First-principles data

* Cu2GaRhSc4(10-10) surface (space group R-3m), thickness t = 5.3 Å: BLYP work function 2.57 eV
* ordered Ta0.75Nb0.25N(100) surface (space group Imm2), thickness t = 5.9 Å: r2SCAN meta-GGA work function 4.44 eV
* Cu2NiSi(100) surface (space group I-4m2), thickness t = 7.2 Å: DFT (PBEsol) work function 4.83 eV
* MnNi5(010) surface (space group Cmmm), thickness t = 15.7 Å: HSEsol (remark: doubtful) work function 4.52 eV